Al3MoTi2 (space group Cmmm); r2SCAN; site moments (Ti) 0.20 μB; site moments (Mo) -0.19 μB
La2U2Se9 (space group Pmma); r²SCAN+rVV10; site moments (U) 2.00 μB
GaCuY4 (space group C2/c); r2SCAN; site moments (Ga) -0.06 μB
NiCo4Sc5 (space group P4/mmm); r2SCAN; site moments (Ni) 0.17 μB
RuMnBaAs2 (space group I-4m2); r2SCAN; site moments (Mn) 3.30 μB; site moments (Ru) -0.42 μB; site moments (As) -0.09 μB
Ni3Pt7Cu2 (space group Fmmm); r2SCAN; site moments (Cu) 0.04 μB
MnWAs2 (space group Pmn21); r2SCAN; site moments (W) -0.09 μB; site moments (Mn) 3.36 μB
TiNi5 (space group Cmmm); r2SCAN; site moments (Ti) -0.15 μB